Simulation summary

K2ReH9 (space group P-62m) / revTPSS / energy of formation -0.20 eV/atom